{"compound": "hcp Cu", "method": "WC", "density of states within about 0.2 eV of the Fermi energy [states/eV per atom]": 0.325, "Fermi-surface average of vF [10⁵ m/s]": 9.642}
{"compound": "1T-HfS₂", "system": "(0001) in-plane biaxial strain of -3%", "method": "PBE+D3(BJ)", "a [Å]": 3.497, "c [Å]": 5.807, "ρ [g/cm³]": 6.551, "nearest-neighbor distance averaged over all atoms [Å]": 2.519, "shortest Hf–neighbor distance in the first coordination shell [Å]": 2.519, "distance from Hf to its farthest first-shell neighbor [Å]": 2.519, "expt.": "unstrained HfS2 (hexagonal, P-3m1): density = 6 g/cm³; unstrained HfS2 (octahedral coordination, P-3m1): a = 3.635, c = 5.837 Å"}
{"compound": "ordered Hg₀.₅Zn₀.₅S₀.₇₅Se₀.₂₅", "space_group": "P3m1", "method": "DFT-PBEsol", "remark": "without LO-TO splitting", "ω_max(Γ) [cm-1]": 320}
{"compound": "intermetallic RhCo", "space_group": "R3̄m", "method": "vdW-DF-cx", "density of states within about 0.4 eV of the Fermi energy [states/eV per atom]": 1.443, "largest local magnetic moment (spin contribution) [μB]": 1.573}